Computed values

Al on Si's site in ZrSi2 (Cmcm) (the 4c Si site whose nearest neighbor is Si at 2.39 Å) was studied in DFT (PBEsol) (remark: not checked against measurements), where its defect formation energy relative to the lowest-energy Al site at the Zr-rich limit where a native defect becomes spontaneous equals 0.30 eV, its defect formation energy relative to the lowest-energy Al site at the Si-rich limit where a native defect becomes spontaneous equals 0.75 eV and its E_f − E_f,min for Al sites at mid-range chemical potentials equals 0.30 eV. An Al atom occupying a Ru lattice site (Al_Ru) in RuSi (ruthenium monosilicide) (Pm-3m, No. 221) was studied in DFT (PBEsol) (remark: not checked against measurements), where its defect formation energy relative to the lowest-energy Al site at the Ru-rich limit where a native defect becomes spontaneous equals 3.82 eV, its defect formation energy relative to the lowest-energy Al site at the Si-rich limit where a native defect becomes spontaneous equals 0.71 eV and its E_f − E_f,min for Al sites at mid-range chemical potentials equals 2.27 eV. Within DFT (PBEsol), interstitial Al (Al_i) in NiSi2 (nickel disilicide) (Fm-3m, No. 225) (remark: not checked against measurements; the real crystal may never be dilute in its defects) is found to have a defect formation energy relative to the lowest-energy Al site at the Ni-rich limit where a native defect becomes spontaneous of 4.16 eV, a defect formation energy relative to the lowest-energy Al site at the Si-rich limit where a native defect becomes spontaneous of 3.45 eV and an E_f − E_f,min for Al sites at mid-range chemical potentials of 3.81 eV. Within RPBE, an Al atom occupying a Mo lattice site (Al_Mo) in MoSi2 (molybdenum disilicide) (I4/mmm, No. 139) (remark: not checked against measurements; may not be converged with the cell's size) is found to have a defect formation energy relative to the lowest-energy Al site at the Mo-rich limit where a native defect becomes spontaneous of 6.81 eV, a defect formation energy relative to the lowest-energy Al site at the Si-rich limit where a native defect becomes spontaneous of 0.00 eV and an E_f − E_f,min for Al sites at mid-range chemical potentials of 2.79 eV.